Relaxed structures from a DFT study of the aqueous equilibrium [Ce(H2O)8]³⁺ + C3H6NO3⁻ ⇌ [Ce(C3H6NO3)(H2O)6]²⁺ + 2 H2O; ligand, in any protonation state: L-serinate

They can include metastable forms and fragments. Learned potentials proposed many of the starting structures.

A dissolved species (3 C, 1 Ce, 20 H, 1 N and 10 O atoms, charge +2, doublet), relaxed in B3LYP-D4 in a continuum of water:
35
pbc="F F F"
Ce 0.847 0.438 -0.037
N -1.736 0.641 0.633
C -2.227 -0.511 1.404
C -2.89 -1.557 0.515
O -1.966 -2.055 -0.465
C -1.08 -1.113 2.244
O -1.36 -1.97 3.102
O 0.097 -0.682 2.001
H -1.711 1.467 1.234
H -2.381 0.869 -0.127
H -3.009 -0.211 2.123
H -3.754 -1.101 0.004
H -3.249 -2.384 1.145
O -0.19 2.598 -1.075
O 0.811 -2.177 -0.365
O 2.424 -0.131 -2.095
O -0.725 -0.15 -2.057
O 0.942 2.17 1.909
O 2.796 2.17 -0.367
O 3.008 -0.488 1.073
H -0.247 -0.56 -2.794
H -0.158 -2.34 -0.331
H 2.591 3.116 -0.302
H 2.779 -1.034 -2.118
H 0.806 3.101 1.673
H 3.84 -0.235 0.642
H 0.464 3.25 -1.371
H -2.388 -2.778 -0.955
H 0.302 1.988 2.615
H 3.18 2.047 -1.25
H 1.081 -2.449 -1.256
H 2.046 0.013 -2.977
H 3.048 -1.454 1.164
H -0.71 2.379 -1.865
H -1.283 -0.866 -1.677

A dissolved species (3 C, 1 Ce, 16 H, 1 N and 8 O atoms, charge +2, doublet), relaxed in B3LYP-D4 in a continuum of water:
29
pbc="F F F"
Ce 0.511 -0.833 -0.792
N 0.235 0.852 1.26
C -1.094 0.83 1.898
C -1.929 2.06 1.559
O -2.276 2.056 0.169
C -1.869 -0.454 1.528
O -2.884 -0.745 2.178
O -1.415 -1.143 0.545
H 0.516 1.81 1.039
H 0.935 0.499 1.915
H -0.998 0.831 2.995
H -2.845 2.048 2.17
H -1.353 2.968 1.806
O 2.831 0.225 -0.774
O 0.988 -0.85 -3.352
O 1.659 -1.937 1.231
O 0.213 -3.275 -1.489
O -0.625 1.211 -1.767
H -2.8 2.846 -0.031
H 3.018 0.909 -1.437
H 3.18 0.572 0.064
H 1.682 -1.442 -3.683
H 1.143 0.001 -3.792
H 1.088 -2.514 1.764
H 2.454 -2.462 1.044
H 0.889 -3.679 -2.057
H 0.024 -3.933 -0.8
H -1.22 1.625 -1.088
H -0.057 1.922 -2.103

A dissolved species (3 C, 1 Ce, 20 H, 1 N and 10 O atoms, charge +2, doublet), relaxed in B3LYP-D4 in a continuum of water:
35
pbc="F F F"
Ce 0.847 0.385 -0.125
N -1.684 0.67 0.691
C -2.175 -0.476 1.469
C -2.903 -1.494 0.598
O -2.032 -2.022 -0.415
C -1.009 -1.12 2.25
O -1.277 -1.965 3.124
O 0.169 -0.737 1.942
H -1.597 1.485 1.302
H -2.36 0.933 -0.03
H -2.917 -0.165 2.224
H -3.768 -1.006 0.119
H -3.269 -2.311 1.238
O -0.151 2.619 -1.068
O 0.744 -2.216 -0.471
O 2.18 -0.105 -2.325
O -0.844 -0.128 -2.056
O 1.045 2.16 1.788
O 2.851 2.058 -0.548
O 2.993 -0.531 1.016
H -0.43 -0.513 -2.843
H -0.225 -2.36 -0.385
H 2.894 2.794 0.082
H 3.147 -0.041 -2.269
H 0.683 3.035 1.576
H 3.803 -0.539 0.482
H 0.528 3.25 -1.355
H -2.491 -2.74 -0.879
H 0.583 1.883 2.596
H 2.875 2.473 -1.425
H 0.968 -2.517 -1.365
H 2.005 -0.939 -2.787
H 2.909 -1.43 1.371
H -0.7 2.461 -1.853
H -1.393 -0.847 -1.667

A dissolved species (3 C, 1 Ce, 20 H, 1 N and 10 O atoms, charge +2, doublet), relaxed in B3LYP-D4 in a continuum of water:
35
pbc="F F F"
Ce 0.842 0.426 -0.067
N -1.727 0.661 0.642
C -2.209 -0.468 1.451
C -2.884 -1.537 0.6
O -1.97 -2.071 -0.371
C -1.051 -1.049 2.291
O -1.322 -1.87 3.186
O 0.125 -0.643 2.006
H -1.689 1.503 1.221
H -2.385 0.872 -0.111
H -2.981 -0.147 2.172
H -3.75 -1.094 0.083
H -3.242 -2.342 1.259
O -0.209 2.569 -1.136
O 0.814 -2.192 -0.325
O 2.395 -0.177 -2.127
O -0.764 -0.211 -2.04
O 0.99 2.21 1.829
O 2.779 2.165 -0.467
O 3.029 -0.455 1.033
H -0.3 -0.634 -2.779
H -0.153 -2.355 -0.264
H 2.573 3.111 -0.407
H 2.776 -1.069 -2.1
H 0.83 3.132 1.569
H 3.856 -0.182 0.606
H 0.449 3.185 -1.495
H -2.398 -2.811 -0.829
H 0.369 2.04 2.556
H 3.142 2.035 -1.358
H 1.064 -2.486 -1.214
H 1.993 -0.103 -3.007
H 3.089 -1.419 1.118
H -0.77 2.326 -1.89
H -1.313 -0.92 -1.635

A dissolved species (3 C, 1 Ce, 20 H, 1 N and 10 O atoms, charge +2, doublet), relaxed in B3LYP-D4 in a continuum of water:
35
pbc="F F F"
Ce 1.299 -0.501 -0.102
N -1.672 2.49 -0.676
C -2.105 2.057 0.657
C -3.293 1.096 0.551
O -3.005 -0.088 -0.197
C -0.941 1.424 1.436
O 0.203 1.399 0.87
O -1.161 0.949 2.571
H -2.463 2.897 -1.18
H -0.973 3.23 -0.596
H -2.458 2.902 1.278
H -4.143 1.626 0.089
H -3.592 0.773 1.555
O 0.905 -0.93 2.487
O -0.162 0.584 -1.902
O 1.326 -2.064 -2.182
O 3.402 0.235 1.237
O 2.914 0.742 -1.657
O -0.906 -1.758 0.152
O 2.487 -2.733 0.472
H -2.932 0.135 -1.138
H 0.166 -0.313 2.711
H 0.578 -1.817 2.699
H -0.722 -0.016 -2.416
H -0.787 1.275 -1.493
H 0.837 -1.741 -2.955
H 1.008 -2.969 -2.04
H 4.275 0.05 0.857
H 3.427 -0.133 2.134
H 3.852 0.493 -1.641
H 2.666 0.76 -2.595
H -1.683 -1.145 0.077
H -1.039 -2.429 -0.535
H 2.542 -2.938 1.419
H 2.15 -3.541 0.054

A dissolved species (3 C, 1 Ce, 18 H, 1 N and 9 O atoms, charge +2, doublet), relaxed in B3LYP-D4 in a continuum of water:
32
pbc="F F F"
Ce -0.128 0.522 0.164
N 1.585 -1.19 -0.944
C 0.736 -2.212 -1.572
C 0.032 -2.992 -0.465
O -0.686 -2.039 0.332
C -0.313 -1.512 -2.461
O -0.678 -0.35 -2.072
O -0.763 -2.11 -3.454
H 2.152 -0.712 -1.647
H 2.239 -1.627 -0.289
H 1.301 -2.928 -2.189
H -0.657 -3.737 -0.892
H 0.782 -3.509 0.155
O 1.569 1.97 -1.148
O -0.551 -0.09 2.678
O -0.111 2.756 1.546
O -2.691 0.272 0.587
O 2.121 0.483 1.515
O -1.411 2.358 -1.185
H -0.722 2.783 2.3
H 2.356 2.242 -0.65
H -3.176 1.087 0.794
H -2.053 2.886 -0.684
H 2.956 0.472 1.022
H -1.324 0.331 3.086
H 1.185 2.792 -1.493
H -0.961 -2.432 1.174
H -0.296 3.562 1.039
H -1.914 1.974 -1.921
H 0.182 0.068 3.293
H -2.952 -0.362 1.273
H 2.193 1.246 2.111

A dissolved species (3 C, 1 Ce, 16 H, 1 N and 8 O atoms, charge +2, doublet), relaxed in B3LYP-D4 in a continuum of water:
29
pbc="F F F"
Ce 0.135 -0.695 -0.097
N 0.041 1.45 1.452
C -1.149 2.173 0.977
C -0.867 2.685 -0.433
O -0.517 1.548 -1.239
C -2.349 1.202 0.948
O -2.059 -0.029 0.734
O -3.497 1.651 1.088
H -0.076 1.171 2.428
H 0.862 2.061 1.42
H -1.413 3.037 1.607
H -0.025 3.395 -0.405
H -1.752 3.191 -0.847
O 2.461 0.378 -0.308
O -1.136 -2.897 0.363
O 1.727 -2.633 -0.807
O -0.587 -1.24 -2.494
O 0.992 -1.526 2.175
H 1.013 -2.49 2.282
H -0.589 -0.52 -3.144
H 3.067 -0.003 -0.964
H 2.469 -2.813 -0.208
H -0.886 -3.656 -0.187
H 2.524 1.34 -0.421
H -0.167 -1.994 -2.938
H 1.859 -1.212 2.479
H 2.123 -2.569 -1.691
H -0.101 1.831 -2.067
H -2.103 -2.835 0.294

A dissolved species (3 C, 1 Ce, 18 H, 1 N and 9 O atoms, charge +2, doublet), relaxed in B3LYP-D4 in a continuum of water:
32
pbc="F F F"
Ce -1.919 -0.192 -0.362
N 2.067 -0.469 2.276
C 2.154 0.894 1.673
C 3.181 0.902 0.55
O 2.764 -0.02 -0.456
C 0.765 1.351 1.196
O -0.182 0.518 1.293
O 0.687 2.507 0.729
H 2.974 -0.76 2.665
H 1.374 -0.499 3.036
H 2.495 1.58 2.461
H 3.25 1.926 0.153
H 4.166 0.611 0.949
O -1.181 -2.303 0.999
O -2.733 0.419 -2.748
O -3.675 0.285 0.852
O -3.041 -2.279 -1.451
O 0.327 -0.576 -1.643
O -1.511 2.344 -0.811
H 1.781 -1.169 1.578
H 3.473 -0.126 -1.108
H -0.874 -3.06 0.475
H -0.456 -2.108 1.614
H -2.251 1.07 -3.283
H -2.94 -0.312 -3.351
H -4.418 0.554 1.404
H -3.315 -2.97 -0.827
H -2.507 -2.739 -2.119
H 1.177 -0.32 -1.216
H 0.362 -0.204 -2.537
H -1.287 2.586 -1.723
H -0.705 2.555 -0.268

A dissolved species (3 C, 1 Ce, 16 H, 1 N and 8 O atoms, charge +2, doublet), relaxed in B3LYP-D4 in a continuum of water:
29
pbc="F F F"
Ce -0.99 0.601 0.444
N 0.607 -1.733 -2.143
C 1.446 -2.058 -0.952
C 2.358 -0.892 -0.59
O 1.589 0.188 -0.055
C 0.572 -2.457 0.258
O -0.495 -1.781 0.437
O 0.981 -3.368 0.992
H -0.049 -0.874 -2.011
H 0.019 -2.534 -2.403
H 2.085 -2.908 -1.22
H 2.904 -0.56 -1.489
H 3.088 -1.245 0.155
O -2.572 2.43 1.401
O 0.244 1.017 2.702
O -1.036 0.343 -1.817
O -3.263 -0.516 0.905
O 0.099 2.883 -0.102
H 1.205 0.885 2.711
H -2.216 3.317 1.569
H -4.067 -0.068 0.596
H -0.797 1.059 -2.423
H 0.438 3.384 0.657
H 1.21 -1.536 -2.952
H 0.094 1.852 3.175
H -3.351 -1.438 0.613
H 2.16 0.957 0.088
H -3.097 2.209 2.187
H 0.837 2.843 -0.731

A dissolved species (3 C, 1 Ce, 16 H, 1 N and 8 O atoms, charge +2, doublet), relaxed in B3LYP-D4 in a continuum of water:
29
pbc="F F F"
Ce -0.05 -1.078 0.242
N 0.07 1.176 -1.146
C 1.225 1.954 -0.673
C 0.934 2.567 0.718
O -0.393 3.066 0.843
C 2.432 1.014 -0.501
O 2.143 -0.191 -0.156
O 3.582 1.454 -0.641
H -0.773 1.753 -1.123
H 0.212 0.915 -2.124
H 1.492 2.758 -1.377
H 1.676 3.352 0.929
H 1.023 1.79 1.492
O -0.271 -3.631 0.253
O 0.196 -1.696 2.708
O -2.26 -1.424 -1.018
O -1.55 0.612 1.436
O 0.623 -1.924 -2.097
H -2.825 -2.16 -0.735
H -0.473 -1.341 3.315
H -1.378 1.56 1.235
H 1.355 -1.444 -2.516
H -0.889 -4.038 0.881
H -0.534 3.822 0.252
H 0.288 -2.635 2.939
H -2.851 -0.658 -1.098
H -0.07 -1.984 -2.773
H -0.428 -4.075 -0.595
H -2.505 0.484 1.328

A dissolved species (3 C, 1 Ce, 14 H, 1 N and 7 O atoms, charge +2, doublet), relaxed in B3LYP-D4 in a continuum of water:
26
pbc="F F F"
Ce 0.872 -0.088 -0.591
N -1.22 1.362 0.135
C -0.931 1.703 1.537
C -1.006 0.422 2.363
O -0.092 -0.514 1.767
C 0.492 2.294 1.624
O 1.325 1.848 0.752
O 0.765 3.106 2.517
H -1.276 2.21 -0.434
H -2.13 0.899 0.061
H -1.641 2.428 1.964
H -0.729 0.615 3.41
H -2.029 0.017 2.326
O 2.047 -2.136 0.376
O -1.074 -1.646 -1.16
O 2.06 -1.135 -2.627
O -0.06 1.086 -2.68
H -1.623 -1.942 -0.415
H 1.602 -1.193 -3.481
H 2.223 -2.883 -0.22
H -1.018 1.087 -2.837
H 1.692 -2.528 1.19
H -0.233 -1.407 2.117
H 2.503 -1.991 -2.51
H 0.339 0.838 -3.529
H -0.855 -2.452 -1.655

A dissolved species (3 C, 1 Ce, 20 H, 1 N and 10 O atoms, charge +2, doublet), relaxed in B3LYP-D4 in a continuum of water:
35
pbc="F F F"
Ce -1.184 -0.56 0.446
N 2.53 1.425 0.857
C 2.129 2.078 -0.394
C 2.835 1.427 -1.588
O 2.572 0.027 -1.714
C 0.601 2.063 -0.555
O 0.1 2.508 -1.61
O -0.087 1.581 0.407
H 3.549 1.454 0.949
H 2.156 1.939 1.656
H 2.42 3.146 -0.422
H 2.493 1.9 -2.516
H 3.921 1.589 -1.494
O 1.219 -0.939 1.208
O -1.254 -2.899 1.519
O 0.132 -1.116 -1.651
O -2.203 0.967 -1.425
O -2.724 -2.065 -1.045
O -1.14 -0.053 3.004
O -3.557 0.12 1.207
H 3.046 -0.453 -1.017
H 1.781 -0.106 1.053
H 1.712 -1.68 0.825
H -0.666 -3.046 2.278
H -1.122 -3.665 0.938
H -0.331 -0.922 -2.481
H 1.009 -0.654 -1.713
H -2.423 0.516 -2.254
H -1.484 1.609 -1.645
H -2.242 -2.669 -1.633
H -3.352 -2.628 -0.564
H -1.888 -0.347 3.548
H -0.346 -0.352 3.474
H -4.198 0.24 0.488
H -4.006 -0.435 1.864

A dissolved species (3 C, 1 Ce, 22 H, 1 N and 11 O atoms, charge +2, doublet), relaxed in B3LYP-D4 in a continuum of water:
38
pbc="F F F"
Ce -0.583 0.81 -0.835
N 2.573 -0.665 1.558
C 2.044 -1.991 1.215
C 1.243 -2.582 2.369
O 0.122 -1.746 2.677
C 1.22 -1.935 -0.083
O 0.605 -2.96 -0.452
O 1.202 -0.832 -0.718
H 3.258 -0.374 0.857
H 3.078 -0.718 2.445
H 2.853 -2.72 1.018
H 1.896 -2.664 3.254
H 0.905 -3.592 2.092
O -1.394 -1.579 -1.78
O -3.086 0.863 -1.645
O -1.708 -0.556 1.043
O 1.676 1.946 -1.53
O -0.307 0.456 -3.412
O 0.727 1.307 1.317
O -1.962 2.45 0.713
O -1.049 3.072 -2.072
H -0.347 -2.117 3.439
H -2.269 -1.866 -1.478
H -0.752 -2.222 -1.388
H -3.622 0.104 -1.365
H -3.595 1.644 -1.377
H -1.042 -1.026 1.605
H -2.155 0.062 1.641
H 2.435 1.551 -1.072
H 1.731 2.896 -1.341
H -0.567 -0.474 -3.529
H 0.602 0.515 -3.744
H 0.176 1.319 2.113
H 1.411 0.565 1.469
H -2.498 3.101 0.233
H -1.43 2.97 1.336
H -0.651 3.115 -2.956
H -0.74 3.871 -1.616

A dissolved species (3 C, 1 Ce, 18 H, 1 N and 9 O atoms, charge +2, doublet), relaxed in B3LYP-D4 in a continuum of water:
32
pbc="F F F"
Ce -0.441 0.082 -0.439
N 1.675 -1.195 0.5
C 1.629 -1.015 1.958
C 1.889 0.465 2.253
O 0.933 1.282 1.556
C 0.229 -1.402 2.47
O -0.736 -1.174 1.66
O 0.103 -1.855 3.621
H 2.571 -0.871 0.127
H 1.599 -2.185 0.255
H 2.384 -1.612 2.493
H 2.887 0.735 1.878
H 1.848 0.665 3.333
O -3.022 -0.059 0.042
O -1.745 0.737 -2.61
O 0.888 -0.756 -2.536
O 1.263 1.86 -1.305
O -1.146 -2.319 -1.156
O -1.438 2.397 0.175
H -1.198 0.762 -3.412
H -1.03 3.179 -0.229
H 1.055 -1.711 -2.563
H 1.489 2.477 -0.591
H -1.618 -2.382 -2.002
H -3.204 -0.616 0.816
H 0.253 1.591 2.173
H -3.534 -0.456 -0.68
H -2.389 2.476 -0.003
H 0.994 2.415 -2.054
H -1.724 -2.754 -0.51
H -2.224 1.581 -2.598
H 1.761 -0.341 -2.624

A dissolved species (3 C, 1 Ce, 16 H, 1 N and 8 O atoms, charge +2, doublet), relaxed in B3LYP-D4 in a continuum of water:
29
pbc="F F F"
Ce 0.596 -0.154 0.401
N -0.398 0.533 -1.957
C -1.588 1.328 -1.616
C -2.62 0.4 -0.981
O -1.999 -0.199 0.168
C -1.186 2.423 -0.605
O -0.199 2.132 0.161
O -1.841 3.476 -0.556
H -0.654 -0.244 -2.571
H 0.277 1.103 -2.471
H -2.054 1.809 -2.49
H -3.517 0.962 -0.683
H -2.906 -0.383 -1.702
O 0.214 -2.369 -0.858
O 2.016 -1.897 1.709
O -0.46 -0.447 2.737
O 2.3 1.242 1.74
O 2.654 -0.072 -1.122
H 0.149 -0.489 3.492
H 3.527 -0.068 -0.7
H 1.533 -2.614 2.151
H -0.652 -2.506 -1.276
H 2.714 -0.718 -1.844
H 2.02 2.147 1.954
H 2.632 0.87 2.573
H 0.388 -3.179 -0.351
H -2.527 -0.942 0.497
H 2.721 -2.336 1.208
H -1.144 0.193 2.991

A dissolved species (3 C, 1 Ce, 20 H, 1 N and 10 O atoms, charge +2, doublet), relaxed in B3LYP-D4 in a continuum of water:
35
pbc="F F F"
Ce 0.519 -0.653 0.374
N -1.657 0.898 0.349
C -2.013 1.364 -1
C -1.416 2.731 -1.315
O 0.019 2.699 -1.25
C -1.616 0.302 -2.049
O -2.016 0.449 -3.219
O -0.9 -0.671 -1.64
H -2.375 0.254 0.687
H -1.65 1.68 1.008
H -3.103 1.502 -1.104
H -1.797 3.466 -0.587
H -1.737 3.035 -2.322
O 1.243 -2.78 1.758
O 1.783 0.597 -1.578
O -1.586 -2.129 0.89
O 3.088 -0.652 0.959
O 1.22 1.77 1.062
O 1.388 -2.504 -1.24
O -0.13 -0.248 2.872
H 0.364 3.556 -1.545
H 0.971 -2.738 2.689
H 0.895 -3.624 1.43
H 1.718 0.079 -2.394
H 1.18 1.363 -1.707
H -1.4 -2.999 1.278
H -2.107 -2.31 0.091
H 3.501 -1.53 0.969
H 3.642 -0.113 0.374
H 0.8 2.309 0.352
H 0.805 2.06 1.889
H 1.642 -3.359 -0.86
H 0.77 -2.712 -1.959
H -0.672 -0.95 3.266
H 0.624 -0.142 3.474

A dissolved species (3 C, 1 Ce, 20 H, 1 N and 10 O atoms, charge +2, doublet), relaxed in B3LYP-D4 in a continuum of water:
35
pbc="F F F"
Ce 0.562 -1.141 -0.425
N -0.611 3.395 0.132
C -0.918 2.63 1.378
C -2.338 2.042 1.3
O -2.519 1.134 0.236
C 0.132 1.533 1.586
O 0.238 1.051 2.733
O 0.768 1.149 0.558
H 0.302 3.864 0.192
H -1.321 4.12 -0.042
H -0.881 3.34 2.214
H -2.551 1.57 2.273
H -3.046 2.876 1.168
O -1.018 0.322 -1.952
O 0.5 -2.487 -2.663
O 2.007 0.222 -2.17
O -1.519 -1.222 0.557
O 0.366 -3.681 0.163
O 1.324 -1.374 2.071
O 3.015 -2.103 -0.387
H -0.578 2.775 -0.689
H -0.56 1 -2.472
H -1.589 0.812 -1.317
H -0.131 -3.224 -2.705
H 0.338 -1.966 -3.465
H 2.053 1.169 -1.962
H 2.931 -0.071 -2.202
H -2.166 0.209 0.477
H -1.626 -1.644 1.421
H 0.985 -4.282 -0.281
H -0.511 -4.072 0.026
H 0.972 -0.546 2.489
H 0.899 -2.109 2.538
H 3.218 -2.661 0.38
H 3.274 -2.63 -1.159

A dissolved species (3 C, 1 Ce, 22 H, 1 N and 11 O atoms, charge +2, doublet), relaxed in B3LYP-D4 in a continuum of water:
38
pbc="F F F"
Ce -0.858 -0.968 -0.138
N 0.435 2.75 0.818
C 1.542 2.568 -0.156
C 2.836 2.19 0.586
O 3.939 2.132 -0.298
C 1.137 1.515 -1.2
O 2.033 1.049 -1.943
O -0.077 1.159 -1.217
H -0.372 3.191 0.362
H 0.07 1.802 1.238
H 1.704 3.522 -0.681
H 2.691 1.23 1.111
H 3.052 2.961 1.341
O -2.815 0.778 -0.506
O -0.584 -2.119 2.344
O -3.1 -1.962 0.73
O -2.24 -1.484 -2.31
O -0.576 0.483 1.755
O 0.795 -1.524 -2.193
O 1.652 -1.245 0.518
O -0.712 -3.566 -0.481
H 0.723 3.37 1.584
H 3.647 1.599 -1.066
H -3.341 0.955 0.29
H -2.369 1.618 -0.706
H 0.278 -2.544 2.471
H -0.441 -1.163 2.547
H -3.091 -2.103 1.691
H -3.911 -1.46 0.551
H -3.122 -1.081 -2.299
H -2.389 -2.425 -2.496
H -1.415 0.795 2.126
H 1.3 -0.688 -2.306
H 0.249 -1.595 -2.991
H 1.866 -0.9 1.399
H 2.308 -0.85 -0.078
H 0.183 -3.893 -0.665
H -1.027 -4.098 0.266

A dissolved species with 12 outer waters (3 C, 1 Ce, 42 H, 1 N and 21 O atoms, charge +2, doublet), relaxed in B3LYP-D4 in a continuum of water:
68
pbc="F F F"
Ce -0.777 -0.312 -0.844
N 1.653 -1.314 -1.14
C 1.426 -2.692 -1.592
C 0.788 -3.471 -0.445
O -0.39 -2.777 -0.018
C 0.467 -2.673 -2.798
O -0.385 -1.719 -2.81
O 0.536 -3.578 -3.648
H 2.148 -0.782 -1.857
H 2.249 -1.3 -0.307
H 2.351 -3.212 -1.888
H 0.541 -4.495 -0.768
H 1.504 -3.529 0.391
O 0.785 1.499 -1.935
O -1.854 -0.71 1.596
O -1.784 2.016 -0.223
O -3.229 -1.313 -1.096
O 0.693 0.545 1.14
O -2.084 0.732 -2.957
H -2.204 1.994 0.666
H 0.689 2.325 -1.415
H -3.859 -0.582 -0.992
H -2.705 1.405 -2.635
H 1.527 1.036 0.951
H -2.149 0.154 1.979
H 0.512 1.719 -2.862
H -0.525 -2.978 0.944
H -1.038 2.641 -0.126
H -2.641 0.035 -3.387
H -1.158 -1.027 2.192
H -3.447 -1.941 -0.36
H 0.148 1.173 1.643
O 3.555 1.507 -1.932
H 2.578 1.49 -2.076
H 3.883 2.232 -2.484
O -2.489 1.778 2.425
H -1.68 2.299 2.68
H -3.224 2.1 2.967
O 2.937 2.013 0.634
H 3.344 1.913 -0.266
H 3.595 2.425 1.212
O 0.674 3.537 0.026
H 0.841 4.45 -0.254
H 1.552 3.161 0.274
O 1.523 -1.383 2.9
H 1.149 -0.675 2.319
H 1.578 -0.986 3.783
O -0.317 -3.393 2.599
H 0.344 -2.697 2.838
H -1.089 -3.223 3.159
O -3.579 -2.792 1.15
H -4.449 -2.696 1.567
H -3.027 -2.065 1.522
O -0.212 3.162 2.74
H 0.063 3.424 1.836
H 0.596 2.786 3.159
O 3.833 -0.829 1.301
H 3.603 0.094 1.088
H 3.131 -1.105 1.926
O 2.096 2.021 3.79
H 2.247 1.238 3.236
H 2.017 1.67 4.691
O -3.505 -1.426 -3.851
H -4.426 -1.289 -4.118
H -3.544 -1.645 -2.894
O -0.112 1.832 -4.479
H -0.95 1.47 -4.104
H -0.326 2.733 -4.763

A dissolved species with 12 outer waters (3 C, 1 Ce, 42 H, 1 N and 21 O atoms, charge +2, doublet), relaxed in B3LYP-D4 in a continuum of water:
68
pbc="F F F"
Ce 0.332 -0.49 0.439
N 1.894 -2.451 -0.491
C 0.989 -3.443 -1.081
C 0.155 -4.051 0.053
O -0.534 -3.013 0.752
C 0.035 -2.742 -2.053
O -0.21 -1.514 -1.804
O -0.507 -3.397 -2.967
H 2.528 -2.078 -1.2
H 2.474 -2.887 0.229
H 1.511 -4.255 -1.613
H -0.557 -4.79 -0.341
H 0.832 -4.555 0.761
O 1.61 1.006 -1.186
O 0.302 -1.053 2.998
O 0.274 1.791 1.78
O -2.161 -0.502 1.184
O 2.706 -0.387 1.417
O -1.436 1.151 -0.872
H -0.214 1.663 2.629
H 2.351 1.567 -0.849
H -2.697 0.053 1.799
H -2.17 0.736 -0.384
H 3.445 -0.425 0.759
H -0.173 -0.353 3.504
H 1.151 1.543 -1.883
H -1.487 -3.008 0.482
H -0.182 2.522 1.301
H -1.56 0.913 -1.819
H 1.206 -1.058 3.347
H -2.71 -1.252 0.868
H 2.853 0.456 1.897
O -1.177 3.554 0.261
H -1.294 2.782 -0.35
H -0.806 4.276 -0.268
O 2.865 2.242 2.339
H 3.052 2.701 3.171
H 1.879 2.23 2.229
O -3.525 3.648 1.681
H -4.258 3.772 1.058
H -2.707 3.691 1.128
O -3.114 -2.788 0.004
H -3.193 -2.776 -0.988
H -3.773 -3.421 0.323
O -3.461 1.216 2.861
H -3.558 2.108 2.429
H -4.313 1.017 3.278
O 3.762 2.403 -0.212
H 3.535 2.52 0.742
H 4.011 3.277 -0.547
O -3.181 -2.759 -2.713
H -3.343 -1.861 -3.041
H -2.238 -2.946 -2.94
O 4.753 -0.214 -0.422
H 4.335 -0.486 -1.269
H 4.618 0.758 -0.406
O -1.048 1.087 4.053
H -1.996 1.156 3.776
H -0.97 1.529 4.911
O 0.468 2.315 -3.272
H -0.024 3.117 -3.04
H -0.222 1.649 -3.493
O -1.335 0.239 -3.451
H -0.963 -0.554 -2.98
H -2.077 -0.069 -3.991
O 3.185 -0.725 -2.704
H 3.502 -0.305 -3.518
H 2.561 -0.08 -2.298
